Simulation summary

reaction GeH3-H + HF2⁻ in water with NH4⁺, breaking the Ge-H bond, with 3 extra waters treated explicitly, 1 mol L⁻¹ preassembled etchant, direct pathway involving no adduct by ωB97M-V/C-PCM//B3LYP-D4 (remark: this method missed its lab check) → ΔG_RC relative to isolated reactants (T = 25 °C) 39.4 kJ mol⁻¹, transition-state Gibbs energy with respect to the separated reactants at 25 °C (Ge-F bond forming, Ge-H bond breaking, hydrogen transfer) 129.7 kJ mol⁻¹, ΔG(separated reactants → product complex) at 25 °C 17.4 kJ mol⁻¹
the reaction Ru(PhEt)(chd)(g) + 35/4 O2(g) → Ru(s) + C6H6(g) + 8 CO2(g) + 9/2 H2(g) + 3/2 H2O(g), PhEt: ethylbenzene, chd: 1,3-cyclohexadiene by rev-vdW-DF2 (remark: this method missed its lab check, putting depositions too far uphill) → electronic reaction energy ΔE_r -35.06 eV, reaction free energy ΔG(T = 200 °C, p_i = 1 bar for each gas) -38.75 eV, reaction free energy ΔG(T = 300 °C, p_i = 1 bar for each gas) -39.38 eV, reaction free energy ΔG(T = 400 °C, p_i = 1 bar for each gas) -40.03 eV
gas-phase conversion of RhH(CO)4 to Rh(CH3CH2O)(CO)4 via protonolysis by CH3CH2OH with release of H2 by ωB97X-D3(BJ) → r(Rh–H) of the reacting bond in the first reactant 1.58 Å, Rh–H Mayer bond order in the first reactant (reacting bond) 0.78, Rh Hirshfeld charge (first reactant) 0.16 e, r(H-O) for the reacting bond of reactant 2 0.96 Å, Mayer bond order of the reacting H-O bond in the second reactant 0.98
HF-modified (0.9 nm⁻²) reconstructed a-Al2O3 surface with OH, recoil ejection of AlF(OH) from the surface, COM kick to AlF(OH) along the outward normal, 2 Al-O bonds to slab, group's Al at depth 2.05 Å from topmost atom, A_cell = 1.11 nm², T = 0 K by PBEsol on r2SCAN geometries (remark: not checked against measurements; a learned potential made the glass) → neutral AlF(OH) removal energy at frozen geometry 8.15 eV
NH3 on CH2CHCH2-precovered Ir(211) (1.8 CH2CHCH2/nm²), cell cross-section 1.09 nm^2 by RPBE//rev-vdW-DF2 (remark: the same calculation in rev-vdW-DF2 missed its lab check on clean surfaces) → E_ads (negative if bound) -0.54 eV, shift in adsorption energy vs. the clean surface (positive if weaker) 0.41 eV
siloxane-bridged bare (0001) termination of α-quartz SiO2, C atom (in C9H24HfN3; bonded to 3 H and N; one of 3 alike) of the adsorbed product of the step Hf(NEtMe)4 → Hf(NEtMe)3* + NEtMe*, surface coverage 0.70 nm⁻² by r2SCAN ΔSCF on r2SCAN+rVV10 geometries (remark: not checked against measurements; the product may have lower forms) → C 1s core-level shift (CLS) vs. C bonded to 3 H and N in gas-phase TEMAH, averaged over 4 such atoms 0.31 eV, C 1s ΔE_i, initial-state part, relative to C bonded to 3 H and N in gaseous Hf(NEtMe)4, averaged over 4 such atoms 0.74 eV, ΔE_FS for C 1s relative to C bonded to 3 H and N in gaseous Hf(NEtMe)4, mean of 4 such atoms -0.43 eV
Ge(111):H (1 ML H on the top Ge atoms) after adsorption of 0.8 O per nm², removal of one surface atom as GeO(g), 1.25 nm^2 surface supercell by r2SCAN+rVV10 (remark: not checked against measurements; an upper bound) → removal energy at the easiest site found, with any ligands taken from the surface 4.24 eV
step SiHI2* → SiI2* + H* on Si-precovered CsCl-type RuSi(110) (Ru/Si termination, 10.3 Si nm⁻²), cell cross-section 0.97 nm^2 by RPBE//rev-vdW-DF2 (remark: the saddle has no imaginary mode on a rigid slab; the barrier may be too low, as DFT didn't follow the whole path) → E_a from the adsorbed reactant 0.99 eV, reverse E_a relative to isolated adsorbed products 1.68 eV, ΔE_TS relative to the clean surface (gas-phase reference for both) 1.13 eV